First-principles data

hydroxylated α-cristobalite SiO2(101) with 4.9 single silanols per nm², reaction O-SiH2(NEt2)* + H2O + H2O → O-SiH2(OH)* + HNEt2 + H2O (co-reactant's ligand exchange; following O-H* + SiH2(NEt2)2 → O-SiH2(NEt2)* + HNEt2; the grafted Si is bonded to one O of the surface), surface cell area 1.63 nm²
functional: ωB97M-V//r²SCAN+rVV10 with a CCSD(T) cluster correction
remark: not checked against measurements
co-adsorption energy of both molecules before reaction (negative if bound): -1.02 eV
reaction energy (from the separated reactants to the separated products): -0.39 eV
reaction energy (from the separated reactants to the adsorbed products, before desorption): -1.11 eV
desorption energy of both gaseous products: 0.72 eV